First-principles data

## gas-phase reaction SbCl2(OSiMe3) → SbCl2 + OSiMe3
PBE0-D3(BJ) results
remark: not checked against measurements
bond dissociation enthalpy (BDE) at 298 K: 362.2 kJ/mol
reaction entropy at 298 K and 1 bar: 185 J/(mol K)